DFT results

According to transition-state theory on r2SCAN+rVV10, the reaction O-SiH2(NHtBu)* + H2O → O-SiH2(OH)* + tBuNH2 (co-reactant's ligand exchange; following O-H* + SiH2(NHtBu)2 → O-SiH2(NHtBu)* + tBuNH2; the grafted Si is bonded to two O of the surface) on hydroxylated monoclinic HfO$_{2}$(-111) with 2.3 terminal and 2.3 bridging OH/nm² (1.31 nm² cell) (remark: this method missed its lab check on barriers; a higher saddle may lie on the way; the barrier may be largely the molecule's release from another site) has a decadic logarithm of the rate per available site in 1/s, from the gas phase over the barrier, at 1 Torr and 400 °C of -3.2, a log10 of the surface reaction rate constant in s⁻¹, starting from the adsorbed state, at 100 °C of -13.9, a log10 of the surface reaction rate constant in s⁻¹, starting from the adsorbed state, at 200 °C of -8.2, a log10 of the surface reaction rate constant in s⁻¹, starting from the adsorbed state, at 300 °C of -4.5 and a log10 of the surface reaction rate constant in s⁻¹, starting from the adsorbed state, at 400 °C of -1.9.